LAK run on SnInAg in F-43m (remark: doubtful) finished: density of states within about 0.4 eV of the Fermi level = 0.305 states/eV per atom